monolayer MoTe2 on TiSe2 by r2SCAN+rVV10 with HSE06 band edges (remark: this method failed a lab check: a barrier's change between two contacts, against spectra) → barrier height ΦBn 1.37 eV, barrier height ΦBp 0.0108 eV
gallium oxide (100) (C2/m) with an iridium oxide (100) (P4₂/mnm) overlayer by r2SCAN+rVV10 with HSE06 band edges (remark: this method failed a lab check: a barrier's change between two metals on one substrate) → barrier height ΦBn 1.15 eV, barrier height ΦBp 3.02 eV
indium fluoride (0001) (R3̄c) with a nickel monoaluminide (111) (Pm3̄m) overlayer by r2SCAN+rVV10 with HSE06 band edges (remark: this method failed a lab check: a barrier's change between two metals on one substrate) → barrier height ΦBn 0.169 eV, barrier height ΦBp 6.27 eV
K on AlP(110) by r2SCAN with HSE06 band edges (remark: this method failed a lab check: a barrier's change between two contacts on one III–V crystal; this method failed a lab check: a barrier's change between two nitrides or other such compounds on Si or Ge) → barrier height ΦBn 0.406 eV, barrier height ΦBp 1.85 eV
Sr-terminated orthorhombic perovskite-type strontium hafnate (010)/vanadium(110) interface by r2SCAN+rVV10 with HSE06 band edges → barrier height ΦBn 1.29 eV
tungsten diselenide (0001) (P6₃/mmc) with a copper(111) (Fm3̄m) overlayer by r2SCAN+rVV10 with HSE06 band edges (remark: this method failed a lab check: a barrier's change between two metals on one substrate) → barrier height ΦBn 0.495 eV, barrier height ΦBp 0.920 eV
alumina(112̄0) (corundum type)/niobium(110) interface by r2SCAN+rVV10 with HSE06 band edges → barrier height ΦBn 3.01 eV
lead(100)/1L platinum disulfide junction by r2SCAN+rVV10 with HSE06 band edges (remark: this method failed a lab check: a barrier's change between two contacts, against spectra) → barrier height ΦBn 0.717 eV, barrier height ΦBp 1.93 eV